bare anatase TiO2(101), ordered monolayer of the thiol C12H23F3S (R-SH → RS* + H*, R = 12,12,12-trifluorododecyl, H* on a surface anion), 3.45 molecules per nm², 2 per cell by optB88-vdW on rev-vdW-DF2 geometries (remark: not checked against measurements; protons moved, so the layer isn't quite the equation's product) -> reaction energy per molecule (from the uncoated surface and the gas, negative if favourable) -2.21 eV
gas-phase reaction HfCl3(dmp) → HfCl3 + dmp, dmp: 3-dimethylaminopropyl by PBE0-D3(BJ) (remark: not checked against measurements) -> bond dissociation enthalpy at 298 K 381.4 kJ/mol, reaction entropy at 298 K and 1 bar 218 J/(mol K)
a-InGaZnO (In:Ga:Zn = 1:1:2), O atom (bonded to 2 In and 1 Zn; 3.97 Å from the defect) at interstitial H (charge +1; as a hydroxyl; nearest metals Ga at 2.3 Å, Zn at 2.4 Å, Ga at 2.7 Å, Zn at 2.9 Å and Ga at 3.6 Å) by DFT (r2SCAN) (remark: such values missed their lab check; a learned potential made the glass) -> quadrupole coupling C_Q of ¹⁷O 5.92 MHz, field-gradient asymmetry η 0.15
iridium (Fm-3m, #225), C_i, most stable site, C next to 6 Ir, C taken from CH4 with release of H2 by DFT (r2SCAN) (remark: this method missed its lab check on heats of solution) -> solution energy (without zero-point energy) 4.11 eV, solution energy (with zero-point energy) 3.55 eV
Br⁻ formation from gaseous PtBr2(CO) by electron-induced ion-pair dissociation, leaving PtBr(CO)⁺ by r2SCAN-D4//ωB97X-D3(BJ) (remark: not checked against measurements) -> thermochemical threshold energy at 0 K 8.69 eV
gas-phase dissociation CH2SiMe3 → CH3Si(CH)(CH3)2 + H, parent molecule: trimethylsilylmethyl radical by ωB97M-V//ωB97X-D3(BJ) (remark: not checked against measurements) -> bond dissociation energy at 0 K 4.35 eV
the hcp Ru(0001) / fcc Ir(111) junction, the lowest in energy of 3 small samples, listed from the bottom up, strained by up to 0.3%, close-packed rows parallel, with about 50% of the atoms exchanged at random between the two interfacial planes by DFT (r2SCAN) (remark: the mixing is imposed, and needn't be stable) -> shortest Ru-Ir distance (between the lower Ru and the upper Ir) 2.65 Å
gas-phase dissociative ionization e⁻ + WOCl4(PMe3) → WOCl4⁺ + PMe3 + 2 e⁻ by r2SCAN-D4//ωB97X-D3(BJ) (remark: not checked against measurements) -> thermochemical threshold energy at 0 K 11.24 eV
Si-O bond breaking by acid hydrolysis (H3O⁺, aqueous) in the Si(OSiH3)F2-OSiH3 cluster model of SiO2, 3 further explicit waters, etchant at 1 mol/L, associative path by r2SCAN-D4/SMD//B3LYP-D4 (remark: this method missed its lab check; probably too high, as the hydronium must stay beside the bond) -> Gibbs energy of the reactant complex relative to the separated reactants (25 °C) 37.9 kJ/mol, Gibbs energy of the first transition state relative to the separated reactants (Si-O forms, 25 °C) 70.8 kJ/mol, Gibbs energy of the first intermediate relative to the separated reactants (adduct, 25 °C) 66.5 kJ/mol, Gibbs energy of the second transition state relative to the separated reactants (H transfer, 25 °C) 70.1 kJ/mol, Gibbs energy of the second intermediate relative to the separated reactants (adduct, 25 °C) 72.2 kJ/mol, Gibbs energy of the third intermediate relative to the separated reactants (adduct, 25 °C) 71.9 kJ/mol
bare Si(001) slab with the (2×1) reconstruction, band of the Si-H stretch of SiH bonded to three Si (one mode per cell) at the reacting site after the step SiH3CH3(g) → SiH2CH3* + H* (at neighbouring atoms of two dimers in one row (bare Si and bare Ge)), 2.4 nm² cell by DFT (PBEsol) (remark: the product may have lower forms) -> mean length of the stretching bonds 1.509 Å
the aqueous cleavage of the Si-O bond of SiF2-O in the ring SiF2O(SiH2O)4 (a cluster model of SiO2) by HF with H3O⁺, 3 further explicit waters, etchant at 1 mol/L, its parts already together, associative path by ωB97M-V/SMD//B3LYP-D4 (remark: this method missed its lab check; the change with temperature is unreliable) -> Gibbs energy barrier at 80 °C (largest rise from the reactants or any minimum reached first) 65.3 kJ/mol, log10 of the Eyring rate per bond in s⁻¹ (80 °C, 1 mol/L of preassociated etchant) 3.2
O vacancy plus added NH near the interface between amorphous HfO2 and the amorphous In3GaZn2O8 beneath it, 0.5 Å into the amorphous In3GaZn2O8 from interface 1 by hybrid DFT (HSE06) (remark: one site in one model; the passivant doesn't stay bonded at the defect; this method missed its lab check) -> isotropic N-14 hyperfine coupling of the atom with the most spin (charge state +1) 27.6 MHz